Computed values

We ran PW6B95-D3(BJ)//ωB97X-D3(BJ) on the post-reactive complex for RhCl₃ + Si₂Cl₆ → Rh(SiCl₃)Cl₂ + SiCl₄ (silylation, gas phase) (singlet) (remark: not checked against measurements; a ground state's spin is unsure) and found that its enthalpy minus the summed enthalpies of the isolated reactants, all at 298 K is -253.8 kJ mol⁻¹.
When the exit-channel complex of the gas-phase InH₂(CH₃) + BH₃ → InH₃ + BH₂CH₃ ligand exchange (singlet) is calculated with PW6B95-D3(BJ)//ωB97X-D3(BJ) (remark: not checked against measurements), the enthalpy minus the summed enthalpies of the isolated reactants, all at 298 K is -145.3 kJ mol⁻¹.
We ran ωB97M-V//ωB97X-D3(BJ) on the reactant-side complex (gas-phase silylation, InCl₃ + Si₂Cl₆ → In(SiCl₃)Cl₂ + SiCl₄) (singlet) (remark: not checked against measurements) and found that its enthalpy minus the summed enthalpies of the isolated reactants, all at 298 K is -29.8 kJ mol⁻¹.
When the reactant complex of the gas-phase reaction Hf(CH3)2Cp2 + HOSiH2OSiH2OH → Hf(OSiH2OSiH2OH)(CH3)Cp2 + CH4 (singlet; path: direct proton transfer from the second OH; second reactant: a molecular model of a pair of neighbouring silanols; surface modeled: silica) is calculated with PW6B95-D3(BJ)//ωB97X-D3(BJ) (remark: not checked against measurements), the enthalpy minus the summed enthalpies of the isolated reactants, all at 298 K is -32.8 kJ mol⁻¹.
When the reactant complex of the gas-phase reaction Mo(cyclo[CH2CHCHCHCHCHCH])(CO)2 + Si(OH)(NH2)3 → MoH(cyclo[CH2CHCHCHCHCHCH])(OSi(NH2)3)(CO)2 (singlet; second reactant: a molecular model of a silanol on nitride; surface modeled: silicon nitride) is calculated with ωB97M-V//ωB97X-D3(BJ) (remark: not checked against measurements), the enthalpy minus the summed enthalpies of the isolated reactants, all at 298 K is -130.0 kJ mol⁻¹.
We ran PW6B95-D3(BJ)//ωB97X-D3(BJ) on the reactant complex of the gas-phase ligand exchange Cu(P(CH3)3)(acac) + BH3 → CuH(P(CH3)3) + BH2OC(CH3)(CHC(CH3)(O)) (singlet; acac: acetylacetonate) (remark: not checked against measurements) and found that its enthalpy minus the summed enthalpies of the isolated reactants, all at 298 K is -122.6 kJ mol⁻¹.
We ran r²SCAN-D4//ωB97X-D3(BJ) on the pre-reactive complex of the abstraction Hf(CH₃O)₄ + CH₃ → Hf(CH₃O)₃(HCHO) + CH₄ in the gas phase (doublet) (remark: not checked against measurements) and found that its enthalpy minus the summed enthalpies of the isolated reactants, all at 298 K is -9.6 kJ mol⁻¹.
When the reactant complex of the gas-phase ligand exchange Sc(acac)3 + BH3 → ScH(acac)2 + BH2OC(CH3)(CHC(CH3)(O)) (singlet; acac: acetylacetonate) is calculated with PBE0-D3(BJ)//ωB97X-D3(BJ) (remark: not checked against measurements), the enthalpy minus the summed enthalpies of the isolated reactants, all at 298 K is -75.4 kJ mol⁻¹.
When the product complex of the gas-phase protolysis Sc(N(CH3)2)3 + CH3OH → Sc(N(CH3)2)2(CH3O) + HN(CH3)2 (singlet) is calculated with PW6B95-D3(BJ)//ωB97X-D3(BJ) (remark: not checked against measurements), the enthalpy minus the summed enthalpies of the isolated reactants, all at 298 K is -197.4 kJ mol⁻¹.
When the reactant complex of the gas-phase reaction Ru(C2H5)Cp(CO)2 + Si(CH3)(OSiH3)3 → Ru(CH3)Cp(CO)2 + Si(OSiH3)3(CH2CH3) (singlet; second reactant: a molecular model of a methyl; surface modeled: a low-k organosilicate) is calculated with PBE0-D3(BJ)//ωB97X-D3(BJ) (remark: not checked against measurements), the enthalpy minus the summed enthalpies of the isolated reactants, all at 298 K is -26.2 kJ mol⁻¹.
We ran r²SCAN-D4//ωB97X-D3(BJ) on the product complex of the gas-phase ligand exchange TiHBr3 + AlH3 → TiH2Br2 + AlH2Br (singlet) (remark: not checked against measurements) and found that its enthalpy minus the summed enthalpies of the isolated reactants, all at 298 K is -116.6 kJ mol⁻¹.
We ran ωB97M-V//ωB97X-D3(BJ) on the reactant complex of the gas-phase insertion Ti(N(CH3)2)2Cl2 + SiF2 → Ti(N(CH3)2)2(SiClF2)Cl (singlet) (remark: not checked against measurements) and found that its enthalpy minus the summed enthalpies of the isolated reactants, all at 298 K is -31.7 kJ mol⁻¹.
When the MoF₅·(CH₃)₃CNH₂ adduct preceding gas-phase protolysis to Mo((CH₃)₃CNH)F₄ and HF (doublet) is calculated with PBE0-D3(BJ)//ωB97X-D3(BJ) (remark: not checked against measurements), the enthalpy minus the summed enthalpies of the isolated reactants, all at 298 K is -148.6 kJ mol⁻¹.
When the reactant complex of the gas-phase abstraction Co(tmeda)Cl2 + Cl → Co(CH3N(CH3)CH2CHN(CH3)CH3)Cl2 + HCl (triplet; tmeda: tetramethylethylenediamine) is calculated with PBE0-D3(BJ)//ωB97X-D3(BJ) (remark: not checked against measurements), the enthalpy minus the summed enthalpies of the isolated reactants, all at 298 K is -105.6 kJ mol⁻¹.
We ran PW6B95-D3(BJ)//ωB97X-D3(BJ) on the reactant complex of the gas-phase ligand exchange Cu(hfac)(cod) + AlH3 → CuH(cod) + AlH2(hfac) (singlet; cod: 1,5-cyclooctadiene, hfac: hexafluoroacetylacetonate) (remark: not checked against measurements) and found that its enthalpy minus the summed enthalpies of the isolated reactants, all at 298 K is -68.3 kJ mol⁻¹.
When the reactant complex of the gas-phase oxidative addition RhH(CO)3 + N2H4 → RhH(NH2)2(CO)3 (singlet) is calculated with PBE0-D3(BJ)//ωB97X-D3(BJ) (remark: not checked against measurements), the enthalpy minus the summed enthalpies of the isolated reactants, all at 298 K is -50.5 kJ mol⁻¹.
When a gas-phase ligand-exchange intermediate (reactants CoCl₂ + AlI₃, products CoClI + AlClI₂) (quartet, with both the old and the new bonds) is calculated with PBE0-D3(BJ)//ωB97X-D3(BJ) (remark: not checked against measurements), the enthalpy minus the summed enthalpies of the isolated reactants, all at 298 K is -164.8 kJ mol⁻¹.
When the product complex of the gas-phase reaction Ru(EtCp)(dmpd) + SiH(NH2)3 → RuH(EtCp) + Si(NH2)3(CH(C(CH2)(CH3))2) (singlet; second reactant: a molecular model of a hydride on nitride; surface modeled: silicon nitride; dmpd: 2,4-dimethylpentadienyl) is calculated with PBE0-D3(BJ)//ωB97X-D3(BJ) (remark: not checked against measurements), the enthalpy minus the summed enthalpies of the isolated reactants, all at 298 K is -1.8 kJ mol⁻¹.
When the product complex of the gas-phase abstraction Ir(EtCp)(CO)2 + O → Ir(cyclo[C(CHCH3)CHCHCHCH])(CO)2 + OH (triplet) is calculated with PBE0-D3(BJ)//ωB97X-D3(BJ) (remark: not checked against measurements), the enthalpy minus the summed enthalpies of the isolated reactants, all at 298 K is -124.3 kJ mol⁻¹.
We ran PBE0-D3(BJ)//ωB97X-D3(BJ) on the reactant complex of the gas-phase oxidative addition Rh(hfac)(CO)2 + N2H4 → Rh(hfac)(NH2)2(CO)2 (singlet; hfac: hexafluoroacetylacetonate) (remark: not checked against measurements) and found that its enthalpy minus the summed enthalpies of the isolated reactants, all at 298 K is -31.0 kJ mol⁻¹.
When the initial complex of ScBr₃ with SiF₄ on the gas-phase ligand-exchange pathway to ScBr₂F + SiBrF₃ (singlet) is calculated with PW6B95-D3(BJ)//ωB97X-D3(BJ) (remark: not checked against measurements), the enthalpy minus the summed enthalpies of the isolated reactants, all at 298 K is -48.6 kJ mol⁻¹.
We ran r²SCAN-D4//ωB97X-D3(BJ) on an intermediate of the gas-phase oxidative addition Ru(Me-amd)2(CO) + HI → RuH(Me-amd)2I(CO) (singlet, with both the old and the new bonds; Me-amd: N,N'-dimethylacetamidinate) (remark: not checked against measurements) and found that its enthalpy minus the summed enthalpies of the isolated reactants, all at 298 K is -102.0 kJ mol⁻¹.
We ran r²SCAN-D4//ωB97X-D3(BJ) on the initial complex formed between Ga(C₂H₅)₂(NH₂) and NH₃ in the gas phase before protolytic cleavage to Ga(C₂H₅)(NH₂)₂ and C₂H₆ (singlet) (remark: not checked against measurements) and found that its enthalpy minus the summed enthalpies of the isolated reactants, all at 298 K is -59.5 kJ mol⁻¹.
We ran PW6B95-D3(BJ)//ωB97X-D3(BJ) on the HfF₄·(CH₃)₃CNH₂ adduct preceding gas-phase protolysis to Hf((CH₃)₃CNH)F₃ and HF (singlet) (remark: not checked against measurements) and found that its enthalpy minus the summed enthalpies of the isolated reactants, all at 298 K is -109.6 kJ mol⁻¹.